Formula & Symmetry & Theory & Re εr at 633 nm wavelength & Imaginary relative permittivity (2nk) at 633 nm \\
\hline
HfPd6Zn5 & Cmmm, #65 & DFT (r2SCAN) & 0.27 & 20 \\